Within LAK on r2SCAN geometries, an O atom (bonded to 2 In and 1 Ga; 3.16 Å from the defect) at interstitial H (charge -1; as H on metal; nearest metals Ga at 1.6 Å, Zn at 3.0 Å, In at 3.0 Å, Zn at 3.1 Å and Ga at 3.2 Å) in a-InGaZnO4 (cooling rate 270 K/ps) (remark: such values missed their lab check; a learned potential made the glass; usually not the lowest form at this charge; includes a lasting rearrangement of the glass) is found to have a quadrupole coupling C_Q of ¹⁷O of 5.57 MHz.